Y3RhGa3Sn2 in P-62m, (10-10) face, 6.2 Å thick film
functional: HSE06 hybrid DFT
remark: doubtful: it includes the strain energy of another functional's geometry
surface energy: 0.99 J/m²

Y4CuIn in P2_1/m, (001) face, 8.4 Å thick film
functional: r2SCAN meta-GGA
surface energy: 1.20 J/m²